DFT results

BEEF-vdW on rev-vdW-DF2 geometries gives an ordered monolayer of the phosphonic acid C6H7O3P (R-PO(OH)2 → RPO3* + H2, R = phenyl) on clean Au(111) (4.58 molecules/nm², 2 per cell) (remark: not checked against measurements; without the herringbone reconstruction) a reaction energy per molecule (from the uncoated surface and the gas, negative if favourable) of 1.49 eV and a work function of the uncoated surface of 5.38 eV.
DFT (r2SCAN) gives an O atom (bonded to 1 In and 3 Zn; 3.53 Å from the defect) at an O vacancy (charge 0; the missing O was bonded to 1 In and 3 Zn; nearest metals Zn at 1.6 Å, Zn at 2.1 Å, Zn at 2.3 Å, In at 2.6 Å and Zn at 3.3 Å) in amorphous In-Zn mixed oxide with a molar In-to-Zn ratio of 1:5 (remark: such values missed their lab check; a learned potential made the glass) a quadrupole coupling C_Q of ¹⁷O of -2.03 MHz and a field-gradient asymmetry η of 0.41.
HSE06 on r2SCAN geometries predicts that a Ga atom (bonded to 4 O; 3.36 Å from the defect) at an O vacancy holding two H (charge +2; as one H on metal and a hydroxyl; the missing O was bonded to 4 In; nearest metals In at 2.1 Å, In at 2.3 Å, In at 2.3 Å, In at 2.6 Å and Ga at 3.5 Å) in amorphous oxide with a metal composition of In:Ga:Zn = 3:1:2 (remark: such values missed their lab check; a learned potential made the glass; the sign means little, as η is near 1) has a quadrupole coupling C_Q of ⁷¹Ga of 18.7 MHz.
RPBE//rev-vdW-DF2 gives the cyclic adsorbate cyclo[CCCHCH(O)CHCH] on an Ir(100) slab (remark: the same calculation in rev-vdW-DF2 missed its lab check) a formation energy (against H2O(g), CH4(g) and H2(g)) of 8.44 eV.